Simulation summary

At the rev-vdW-DF2 level, a bilayer of GaSe-type Ga2SSe (S-Ga-Ga-Se from the bottom) on GaSe sliding from AbbA BaaB to AbbA CbbC stacking (stacking written from the bottom layer up, anion sites capitalized, lattice mismatch fully accommodated by strain) (remark: not checked against measurements; sensitive to the choice of valence shells) shows an interlayer binding energy (in AbbA CbbC stacking) of 15.57 meV/Å², a sliding barrier (out of AbbA CbbC stacking) of 16.19 meV per unit cell, a sliding barrier per area (out of AbbA CbbC stacking) of 1.340 meV/Å², a sliding barrier (out of AbbA BaaB stacking) of 12.45 meV per unit cell and a peak interlayer shear stress (out of AbbA CbbC stacking) of 314 MPa. According to optB86b-vdW, the AbA–BcB–AbA–BaB stacking configuration of 4-layer WSe2 (atomic planes listed from the bottom, A/B/C for anions and a/b/c for cations) (remark: not checked against measurements; sensitive to the choice of valence shells) has an interlayer binding energy (per interface) of 25.00 meV/Å². According to DFT-LDA, a 6-layer stack of BN in Ab Bc Ca Bc Ca Ab stacking (atomic planes listed from the bottom, A/B/C for anions and a/b/c for cations) (remark: not checked against measurements; the LDA lacks long-range dispersion) has an interlayer binding energy (per interface) of 10.28 meV/Å². According to rev-vdW-DF2, a bilayer of SnSSe (S-Sn-Se from the bottom) on SnSe2 sliding from AbC AcB to AbC BaC stacking (sites lettered from the bottom, anions in capitals, strained to a common lattice) (remark: not checked against measurements; sensitive to the choice of valence shells) has an interlayer binding energy (in AbC BaC stacking) of 18.21 meV/Å², a sliding barrier (out of AbC BaC stacking) of 26.83 meV per unit cell, a sliding barrier per area (out of AbC BaC stacking) of 2.150 meV/Å², a sliding barrier (out of AbC AcB stacking) of 20.52 meV per unit cell and a peak interlayer shear stress (out of AbC BaC stacking) of 493 MPa. According to rev-vdW-DF2, a GaSe-type In2SSe homobilayer with Se-terminated inner faces, S-terminated outer faces and In pairs mid-layer, sliding from the AbbA BccB to the AbbA CaaC stacking (atomic planes listed from the bottom, A/B/C for anions and a/b/c for cations) (remark: not checked against measurements; sensitive to the choice of valence shells) has an interlayer binding energy of 16.08 meV/Å², a sliding barrier of 17.64 meV per unit cell, a sliding barrier per area of 1.301 meV/Å² and a peak interlayer shear stress of 286 MPa. At the rev-vdW-DF2 level, a stack of α-In2Se3-type Ga2Se3 (fourfold side up), α-In2Se3-type Ga2Se3 (fourfold side down) and α-In2Se3-type Ga2Se3 (fourfold side down) (bottom to top) in AcBbA BaAcB AbBcA stacking (sites lettered from the bottom, anions in capitals) (remark: not checked against measurements; rough, as the gap is nearly or fully closed; sensitive to the choice of valence shells) shows an interlayer binding energy (per interface) of 16.27 meV/Å². According to optB86b-vdW, the ML HfS2/ML Ga2S3 vdW heterostructure (Ga2S3 in the polar α-In2Se3 phase) ((1×1) on (1×1), polar sheet strained to be commensurate, its out-of-plane polarisation away from the HfS2 stacked on its six-fold coordinated side) (remark: not checked against measurements; this method probably binds layers somewhat too strongly) has an interlayer binding energy of 21.43 meV/Å². According to rev-vdW-DF2, a bilayer of HfSSe (Se-Hf-S from the bottom) on GaSe sliding from AbbA BcA to AbbA CaB stacking (stacking written from the bottom layer up, anion sites capitalized, lattice mismatch fully accommodated by strain) (remark: not checked against measurements; sensitive to the choice of valence shells) has an interlayer binding energy (in AbbA BcA stacking) of 17.50 meV/Å², a sliding barrier (out of AbbA BcA stacking) of 19.94 meV per unit cell, a sliding barrier per area (out of AbbA BcA stacking) of 1.657 meV/Å², a sliding barrier (out of AbbA CaB stacking) of 8.00 meV per unit cell and a peak interlayer shear stress (out of AbbA BcA stacking) of 343 MPa.